Calculated properties

[harmonic transition-state theory on rev-vdW-DF2] the reaction RuO3* → RuO2* + O* on Ru(0001) precovered with 5.9 N per nm², 1.02 nm² cell (remark: this method missed its lab check on clean surfaces' barriers; any barrier to entering the layer is left out): log10 of the reaction probability per collision from the gas (300 °C, if the layer doesn't block it) = 0.0
[harmonic transition-state theory on rev-vdW-DF2] C2H4(a) → CH2CH(a) + H(a) on the Mo(110) surface with a preadsorbed oxygen density of 8.0 atoms/nm², 1.12 nm² cell (remark: this method missed its lab check on clean surfaces' barriers; the layer rearranges into a higher form than its reference, and a lower one may exist; any barrier to entering the layer is left out): log10 of the reaction probability per collision from the gas (300 °C, if the layer doesn't block it) = 0.0